Computed values

monoclinic HfO2(-111) with a hydroxylated surface of 2.3 μ1-OH and 2.3 bridging OH per nm², in which 0.8 OH per nm² were replaced by Br, recoil ejection of Hf from the surface, kick along the outward normal to the Hf atom, which has 6 Hf-O and 1 Hf-Br bonds to the surface and lies 2.12 Å below the highest atom, 1.31 nm² cell at 0 K, one trajectory after a recoil of 22.12 eV by r2SCAN molecular dynamics -> angle of its flight from the normal (as the HfBrO(OH) comes clear) 41 degrees, kinetic energy of its lateral motion (as the HfBrO(OH) comes clear) 1.02 eV, kinetic energy of its rotation and vibration (as the HfBrO(OH) comes clear) 2.97 eV, kinetic energy of the slab (as the HfBrO(OH) comes clear) 3.26 eV, largest displacement in the slab (as the HfBrO(OH) comes clear) 0.94 Å